Calculated properties

crystal	symmetry	system	theory	remark	result
(100)-oriented Si0.5Ge0.5 with a bare surface (tilted dimers, p(2×2) superstructure)	-	O atom (bonded to H and C) of intact adsorbed HCOOH, coverage 0.82 per nm²	HSE06 ΔSCF on r2SCAN+rVV10 geometries	not checked against measurements; one random arrangement of the alloy; less sure, as electrons probably drifted into a level that the hole pulls down	ΔE_B(O 1s) referenced to gas-phase HCOOH (O bonded to H and C) -1.79 eV
amorphous-Al2O3/bixbyite-In2O3(001) stack	-	O atom (bonded to 4 Al at 1.85 to 2.11 Å; 4.6 Å from the defect's centre; 5.1 Å into the amorphous Al2O3 from the interface) at an O vacancy (charge 0; 1.9 Å into the amorphous Al2O3 from the interface) in a stack	HSE06 ΔSCF	atoms' shifts narrowly missed their lab check; one small model of the interface; includes this model's interface dipole	core-level O 1s binding-energy shift (relative to the mean line inside the bixbyite In2O3 without the defect) 1.55 eV
monoclinic HfO2	P21/c	Lu(Hf)–Ta(Hf) center, charge 0, atom: O with 1 Ta at 1.91 Å, 1 Hf at 2.17 Å and 1 Lu at 2.20 Å, 1.9 Å from the defect	HSE06 ΔSCF on r2SCAN geometries	such values missed their lab check	oxygen 1s core-electron binding energy minus its value at the same site in the defect-free lattice 0.13 eV; ΔE_B(O 1s) relative to the perfect-crystal O site average -0.13 eV
amorphous In-Zn oxide (In:Zn = 1:1)	-	O atom (neighbours Zn at 1.93 Å (which has 4 O), In at 2.16 Å (6 O), In at 2.21 Å (5 O), In at 2.23 Å (5 O); 2.73 Å from the defect) at an O vacancy holding one H (charge +1; as H on metal; the missing O was bonded to 2 In and 2 Zn; nearest metals Zn at 1.9 Å, In at 2.1 Å, Zn at 2.6 Å, In at 3.0 Å and In at 3.6 Å)	r2SCAN ΔSCF	not checked against measurements; a learned potential made the glass; without the cell's charged background, about 0.2 eV higher per unit of positive charge	E_B(O 1s) − ⟨E_B(O 1s, defect-free film)⟩ 0.38 eV
a-GaZnO (Ga:Zn = 5:1)	-	O atom (neighbours Ga at 1.82 Å (which has 4 O), Ga at 1.85 Å (3 O), Ga at 1.86 Å (5 O); 2.46 Å from the defect) at an O vacancy holding one H (charge -1; as H on metal; the missing O was bonded to 3 Ga; nearest metals Ga at 1.5 Å, Ga at 1.5 Å, Ga at 1.8 Å, Ga at 3.3 Å and Ga at 3.5 Å)	LAK ΔSCF on r2SCAN geometries	not checked against measurements; a learned potential made the glass; metals trap two of the electrons; without the cell's charged background, about 0.2 eV higher per unit of positive charge	E_B(O 1s) − ⟨E_B(O 1s, defect-free film)⟩ -0.11 eV
bare hexagonal La2O3(0001) surface	-	surface O atom (bonded to 4 La; 0.9 Å below the adsorbate-free surface's top heavy atom) beside reacted HCl (split into Cl (on La) and H (on O)), coverage 0.83 per nm²	PBEsol ΔSCF on r2SCAN+rVV10 geometries	its lab check passed, but had no case like this; the substrate's O line converged slowly; other products may be lower; a little less sure, as it converged slowly	ΔE_B(O 1s) relative to the substrate line -0.12 eV
TiN(001)/monoclinic HfO2(010)/TiN(001) capacitor	-	O atom (bonded to 1 Al at 1.84 Å and 2 Hf at 2.07 to 2.19 Å; bonded to the added Al; 2.2 Å into the monoclinic HfO2(010) from the electrode's outer plane) at Al on Ti's site (0.4 Å outside the electrode's outer plane) in a stack	r2SCAN ΔSCF	atoms' shifts narrowly missed their lab check; one small model of the interface; the stack has a lower, rebuilt form; the shift's zero is unsure by a few tenths of an eV	O 1s binding energy shift referenced to the average in defect-free monoclinic HfO2(010) at 3–5.5 Å from the metal -0.62 eV
(101) surface of α-cristobalite SiO2 with a single-silanol density of 4.9 nm⁻²	-	O atom (in C8H24GeO2SbSi2; bonded to C and Ge; accepting an H bond from O; one of 2 alike) of the adsorbed product of the step O-Ge(OMe)3* + Sb(SiMe3)3 → O-Ge(OMe)2(Sb(SiMe3)2)* + SiMe3(OMe) (earlier: Ge(OMe)4 binds at O-H and loses OMe as MeOH), coverage 0.61 per nm²	r2SCAN ΔSCF on r2SCAN+rVV10 geometries	not checked against measurements; the product may have lower forms; less sure, as electrons probably drifted into a level that the hole pulls down	core-level O 1s binding-energy shift (relative to O bonded to C and Ge in gaseous Ge(OMe)4) -0.22 eV; final-state (screening) part of the O 1s shift (relative to O bonded to C and Ge in gaseous Ge(OMe)4) -1.16 eV
Cl/Si(111) (1 ML, one Cl on each top Si)	-	O atom (in C4H10AlO; bonded to C and Al) of reacted AlMe2(OiPr) (split into C4H10AlClO (with Cl from the slab, with no bond to the surface) and CH3 (on Si)), coverage 0.87 per nm²	r2SCAN ΔSCF on r2SCAN+rVV10 geometries	not checked against measurements; other products may be lower	O 1s binding energy shift relative to O bonded to C and Al in gas-phase AlMe2(OiPr) -0.46 eV; initial-state part of the O 1s shift (relative to O bonded to C and Al in gaseous AlMe2(OiPr)) 0.63 eV; final-state (screening) part of the O 1s shift (relative to O bonded to C and Al in gaseous AlMe2(OiPr)) -1.09 eV
bare θ-TaN(0001), ending in Ta	-	O atom (in C2H5O; bonded to C, and to 3 Ta of the surface) of reacted EtOH (split into C2H5O (on Ta) and H (on Ta)), coverage 1.12 per nm²	PBEsol ΔSCF on r2SCAN+rVV10 geometries	not checked against measurements; the surface is metastable, as it has a lower form; other products may be lower	core-level O 1s binding-energy shift (relative to O bonded to H and C in gaseous EtOH, after adding the adsorbate-free surface's work function) -0.94 eV
amorphous-phase In2O3	-	O atom (neighbours In at 2.06 Å (which has 4 O), In at 2.09 Å (5 O), In at 2.10 Å (6 O); 2.94 Å from the defect) at an O vacancy with one H 2.6 Å away (charge -1; as H on metal; the missing O was bonded to 4 In; the metals nearest to the vacant site are In at 1.8 Å, In at 2.1 Å, In at 2.3 Å, In at 3.0 Å and In at 3.9 Å)	LAK ΔSCF on r2SCAN geometries	not checked against measurements; a learned potential made the glass; it may ionize in a larger cell; metals trap two of the electrons, and in HSE06 such forms are almost never as stable as charge +1; without the cell's charged background, about 0.2 eV higher per unit of positive charge	E_B(O 1s) − ⟨E_B(O 1s, defect-free film)⟩ -0.15 eV
amorphous ZrO2 sandwiched between TiN(001) electrodes with 5.2 additional O atoms/nm²	-	O atom (bonded to 3 Zr at 2.14 to 2.18 Å; 2.4 Å from the defect's centre; 3.9 Å into the amorphous ZrO2 from the electrode's outer plane) at an O vacancy (1.9 Å into the amorphous ZrO2 from the electrode's outer plane) in a stack	LAK ΔSCF on r2SCAN geometries	atoms' shifts narrowly missed their lab check; one small model of the interface; a lower structure may be missing; the shift's zero is unsure by a few tenths of an eV	O 1s XPS peak shift toward higher binding energy relative to the mean line of defect-free a-ZrO2 at 3–5.5 Å from the metal 0.03 eV
a-InGaO (In:Ga = 1:5)	-	O atom (neighbours Ga at 1.86 Å (which has 5 O), Ga at 1.89 Å (3 O), In at 2.11 Å (5 O); 2.44 Å from the defect) at an O vacancy (charge 0; the missing O was bonded to 3 Ga; nearest metals Ga at 1.4 Å, Ga at 1.6 Å, Ga at 2.8 Å, Ga at 3.2 Å and Ga at 3.4 Å)	r2SCAN ΔSCF	not checked against measurements; a learned potential made the glass	E_B(O 1s) − ⟨E_B(O 1s, defect-free film)⟩ -0.16 eV
SiO2 on Si(001)	-	O atom (bonded to 2 Si at 1.59 to 1.63 Å with an angle of 143°; 3.9 Å from the defect's centre; 0.2 Å into the Si from the interface) at C on Si's site with added H (charge -1; 3.8 Å into the Si from the interface) in a stack	PBEsol ΔSCF on HSE06 geometries	atoms' shifts narrowly missed their lab check; one small model of the interface; includes this model's interface dipole	O 1s CLS vs. mean BE inside defect-free a-SiO2 -1.56 eV; O 1s initial-state shift with respect to the average binding energy in the interior of the amorphous SiO2 without the defect -0.65 eV; O 1s final-state shift, referenced to the mean peak position in the interior of the pristine amorphous SiO2 -0.91 eV
amorphous HfO2 on amorphous InGaZnO4	-	O atom (bonded to 2 Zn at 1.87 to 1.92 Å and 1 In at 2.03 Å; 2.5 Å from the defect's centre; 0.4 Å into the amorphous InGaZnO4 from the interface) at an O vacancy (charge +2; 2.4 Å into the amorphous InGaZnO4 from the interface) in a stack	r2SCAN ΔSCF on HSE06 geometries	atoms' shifts narrowly missed their lab check; one small model of the interface; includes a wider rearrangement of the stack; atoms move off their sites	O 1s chemical shift relative to the same atom in the absence of the defect 0.75 eV
a-InZnO (In:Zn = 1:5)	-	O atom (neighbours Zn at 2.00 Å (which has 5 O), Zn at 2.02 Å (5 O), Zn at 2.06 Å (4 O), Zn at 2.17 Å (5 O), In at 2.17 Å (6 O)), defect-free, quenched sample 3	LAK ΔSCF on r2SCAN geometries	not checked against measurements; a learned potential made the glass	E_B(O 1s) − ⟨E_B(O 1s, defect-free film)⟩ -0.68 eV
non-crystalline HfO2 layer over a non-crystalline Al2O3 underlayer	-	O atom (bonded to 4 Hf at 2.00 to 2.37 Å; 2.2 Å from the defect's centre; 2.2 Å into the amorphous HfO2 from the interface) at an O vacancy (charge 0; 0.5 Å into the amorphous HfO2 from the interface) in a stack	PBEsol ΔSCF on HSE06 geometries	atoms' shifts narrowly missed their lab check; one small model of the interface	O 1s chemical shift relative to the same atom in the absence of the defect 0.40 eV; initial-state part of the defect-induced O 1s BE shift (same atom, with vs. without the defect) 0.40 eV; final-state term of ΔE_B(O 1s) relative to the same atom in the defect-free model 0.00 eV
amorphous phase of In-Ga-Zn-O with 1:4:1 cation stoichiometry	-	O atom (neighbours Ga at 1.87 Å (which has 4 O), Ga at 1.94 Å (6 O), Zn at 1.95 Å (4 O), Zn at 2.39 Å (5 O)), defect-free, quenched sample 8	LAK ΔSCF on r2SCAN geometries	not checked against measurements; a learned potential made the glass	E_B(O 1s) − ⟨E_B(O 1s, defect-free film)⟩ -0.41 eV
a-InGaO (In:Ga = 2:1)	-	O atom (neighbours Ga at 1.89 Å (which has 6 O), In at 2.23 Å (6 O), In at 2.26 Å (6 O), In at 2.28 Å (4 O); 3.51 Å from the defect) at an O vacancy (charge 0; the missing O was bonded to 2 In and 2 Ga; nearest metals In at 1.7 Å, Ga at 1.7 Å, In at 2.1 Å, Ga at 2.9 Å and Ga at 3.6 Å)	r2SCAN ΔSCF	not checked against measurements; a learned potential made the glass; includes a lasting rearrangement of the glass	E_B(O 1s) − ⟨E_B(O 1s, defect-free film)⟩ -0.47 eV
a-InGaO (In:Ga = 1:2)	-	O atom (neighbours Ga at 1.85 Å (which has 4 O), In at 2.17 Å (6 O), Ga at 2.21 Å (5 O), In at 2.28 Å (6 O); 3.78 Å from the defect) at an O vacancy holding one H (charge +1; as H on metal; the missing O was bonded to 3 Ga; nearest metals Ga at 1.9 Å, Ga at 2.3 Å, Ga at 2.7 Å, Ga at 2.9 Å and Ga at 2.9 Å)	r2SCAN ΔSCF	not checked against measurements; a learned potential made the glass; without the cell's charged background, about 0.2 eV higher per unit of positive charge	E_B(O 1s) − ⟨E_B(O 1s, defect-free film)⟩ -0.13 eV
Mo(110) with half a monolayer of O adsorbed at three-fold hollows in a (2×1) pattern	-	O atom (in C9H21O3Ti; bonded to C and Ti, and to Mo of the surface) of reacted Ti(OiPr)4 (split into C9H21O3Ti (on Mo and O) and C3H7O (on Mo)), coverage 0.55 per nm²	r2SCAN ΔSCF on r2SCAN+rVV10 geometries	not checked against measurements; other products may be lower	core-level O 1s binding-energy shift (relative to O bonded to C and Ti in gaseous Ti(OiPr)4, after adding the adsorbate-free surface's work function) -0.04 eV; initial-state part of the O 1s shift (relative to O bonded to C and Ti in gaseous Ti(OiPr)4, after adding the adsorbate-free surface's work function) 2.17 eV; final-state (screening) part of the O 1s shift (relative to O bonded to C and Ti in gaseous Ti(OiPr)4, after adding the adsorbate-free surface's work function) -2.21 eV
amorphous ZrO2 on amorphous SiO2	-	O atom (bonded to 1 H at 0.96 Å and 3 Zr at 2.24 to 2.50 Å; bonded to the added H; 1.8 Å into the amorphous ZrO2 from the interface) at interstitial H (charge +1; 0.9 Å into the amorphous ZrO2 from the interface) in a stack	HSE06 ΔSCF	atoms' shifts narrowly missed their lab check; one small model of the interface; includes a wider rearrangement of the stack	O 1s chemical shift relative to the same atom in the absence of the defect 1.99 eV
amorphous phase of In-Ga-Zn-O with 10:1:1 cation stoichiometry	-	O atom (of those within 4 Å) whose 1s level changes most at an O vacancy (charge 0)	LAK ΔSCF on r2SCAN geometries	not checked against measurements; a learned potential made the glass; some sites may ionize in a larger cell; some sites aren't minima in HSE06; some sites include a lasting rearrangement of the glass	average O 1s binding energy shift of the 8 O atoms coordinated by 4 In, with respect to the O average in the defect-free film -0.05 eV
monoclinic ZrO2	P21/c	Ge(Zr)–Nb(Zr) center, charge +1, atom: O with 1 Ge at 1.93 Å, 1 Nb at 2.13 Å and 1 Zr at 2.20 Å, 1.9 Å from the defect	HSE06 ΔSCF on r2SCAN geometries	such values missed their lab check	oxygen 1s core-electron binding energy minus its value at the same site in the defect-free lattice 0.51 eV; ΔE_B(O 1s) relative to the perfect-crystal O site average 0.26 eV